Computed values

With DFT-HSE06, we obtain for the (01-11) face of magnesium niobium oxide (Mg3Nb6O11) [#164] (outermost layer a half layer of Mg, subsurface Nb4O5, from the bulk band edges) an ionization potential of 4.16 eV.
With DFT-r2SCAN, we obtain for the (110) surface of ScIn(AsO4)2 [I-4m2] (ending in 2 O over ScAs, from the bulk band edges) an ionization potential of 8.69 eV.
With DFT-HSE06, we obtain for the (110) face of barium zirconium oxide (Ba6ZrO8) [#225] (outermost layer a half layer of Ba, subsurface 2 O, from the bulk band edges) an ionization potential of 3.56 eV.
With DFT-HSE06, we obtain for a (10-11)-oriented ZnDyPO surface [#166] (outermost layer Zn, subsurface P and O, from the bulk band edges) (remark: 4f levels left out) an ionization potential of 4.08 eV.
With DFT-HSE06, we obtain for the (100) surface of Cs2NaMnF6 [C2/m] (ending in Cs over F and Cs, from the bulk band edges) an ionization potential of 5.75 eV.
Calculations on a (20-1)-oriented PbFe2As2O10H2 surface [#12] (outermost layer a half layer of PbFe2, subsurface 2 O, from the bulk band edges) with DFT-HSE06 yield an ionization potential of 7.97 eV.
Calculations on the (102) face of zinc beryllium oxide (ZnBeO2) [#122] (outermost layer O, subsurface Zn2Be2O2, from the bulk band edges) with DFT-r2SCAN yield an ionization potential of 6.70 eV.
With DFT-HSE06, we obtain for a (11-3)-oriented double perovskite BiNdSr2O6 surface (outermost layer 3 O, subsurface O, from the bulk band edges) (remark: 4f levels left out) an ionization potential of 7.03 eV.
Calculations on the (001) face of nickel vanadium sulfide (NiV4S8) [#12] (outermost layer S, subsurface S and 2 V, from the bulk band edges) with DFT-r2SCAN yield an ionization potential of 6.07 eV.
With DFT-r2SCAN, we obtain for the (010) surface of pseudowollastonite (CaSiO3) [C2/c] (ending in 2 O over 2 Si, 4 O, 4 Ca, 4 O, 2 Si, 2 O and Ca4Si2O10, from the bulk band edges) an ionization potential of 6.61 eV.
Calculations on the (10-10) surface of Ba3CaRu2O9 [P63/mmc] (ending in half a plane of Ba2Ca2 over O, from the bulk band edges) with DFT-r2SCAN yield an ionization potential of 3.08 eV.
With DFT-HSE06, we obtain for a (110)-oriented Hg2GeSiP4 surface [#82] (outermost layer P, subsurface HgGe, from the bulk band edges) an ionization potential of 5.44 eV.
With r2SCAN+U, we obtain for the (001) surface of SrCo2(PO4)2 [P-1] (ending in Co over O, from the bulk band edges) an ionization potential of 6.32 eV.
Calculations on the (110) surface of Al4SbAs3 [P-43m] (ending in Al2SbAs over Al2As2, from the bulk band edges) with DFT-HSE06 yield an ionization potential of 5.62 eV.
Calculations on a (11-23)-oriented huntite-type NdFe3B4O12 surface (outermost layer O, subsurface 2 O and B, from the bulk band edges) with r2SCAN+U (remark: 4f levels left out) yield an ionization potential of 6.84 eV.
Calculations on the (101) face of silver copper aluminum telluride (AgCuAl2Te4) [#82] (outermost layer Te, subsurface Al, from the bulk band edges) with DFT-HSE06 yield an ionization potential of 5.56 eV.
Calculations on a (101)-oriented GaInCuAgTe4 surface [#82] (outermost layer Cu, subsurface Te, from the bulk band edges) with r2SCAN+rVV10 yield an ionization potential of 4.96 eV.
With DFT-HSE06, we obtain for the (01-18) face of magnesium cadmium selenide (MgCdSe2) [#160] (outermost layer MgCdSe2, subsurface MgCdSe2, from the bulk band edges) an ionization potential of 6.43 eV.
With DFT-r2SCAN, we obtain for a (100)-oriented Sc2Se2O10Te surface [#14] (outermost layer a half layer of O, subsurface a half layer of O and Te, from the bulk band edges) an ionization potential of 7.45 eV.
Calculations on a (100)-oriented CuAs2O6 surface [#15] (outermost layer a half layer of Cu, subsurface O, from the bulk band edges) with DFT-HSE06 yield an ionization potential of 7.85 eV.
With DFT-r2SCAN, we obtain for a (111)-oriented CuPO3F surface [#2] (outermost layer OF, subsurface Cu, from the bulk band edges) an ionization potential of 7.20 eV.
With r2SCAN+rVV10, we obtain for the (101) surface of BaP4Te2 [Pnma] (ending in half a plane of Te over Ba, from the bulk band edges) an ionization potential of 4.67 eV.
With r2SCAN+U, we obtain for the (110) face of silver cobalt platinum oxide (AgCoPtO4) [#74] (outermost layer a half layer of Ag, subsurface O, from the bulk band edges) an ionization potential of 5.46 eV.
With r2SCAN+rVV10, we obtain for a (001)-oriented Ba3Se4I2 surface [#15] (outermost layer a half layer of Se, subsurface I, from the bulk band edges) an ionization potential of 5.73 eV.
With DFT-HSE06, we obtain for the (001) face of strontium calcium copper oxide (Sr3CaCu4O8) [#47] (outermost layer SrO, subsurface CuO, SrO, CuO and CaO, from the bulk band edges) an ionization potential of 3.72 eV.
With DFT-r2SCAN, we obtain for a (001)-oriented intermetallic K2CdPb surface [#63] (outermost layer a half layer of Cd, subsurface K2Pb, from the bulk band edges) an ionization potential of 3.03 eV.
With r2SCAN+U, we obtain for the (100) surface of Ti2VO6 [P42/mnm] (ending in 3 O over Ti2V, from the bulk band edges) an ionization potential of 6.87 eV.
With r2SCAN+rVV10, we obtain for the (011) face of cesium dysprosium zinc selenide (CsDyZnSe3) [#63] (outermost layer Zn, subsurface Se, Se, Se and Cs, from the bulk band edges) (remark: 4f levels left out) an ionization potential of 5.37 eV.
Calculations on the (10-12) face of mercury telluride (HgTe) [#154] (outermost layer Te, subsurface Hg3Te, from the bulk band edges) with DFT-HSE06 yield an ionization potential of 5.18 eV. When HgTe (F-43m) is measured, the ionisation energy is 5.5 eV (photoelectric threshold).
Calculations on a (14-50)-oriented CsBrF6 surface [#148] (outermost layer 2 F (out of CsBrF6), subsurface CsBrF4 (out of CsBrF6) and CsBrF6, from the bulk band edges) with DFT-r2SCAN yield an ionization potential of 8.31 eV.
Calculations on a (110)-oriented SnMg2GeP4 surface [#82] (outermost layer P, subsurface MgSn, from the bulk band edges) with DFT-r2SCAN yield an ionization potential of 5.53 eV.
With DFT-HSE06, we obtain for the (101) face of barium lanthanum manganese sulfide (BaLa2MnS5) [#140] (outermost layer a half layer of S, subsurface S and La, from the bulk band edges) an ionization potential of 5.95 eV.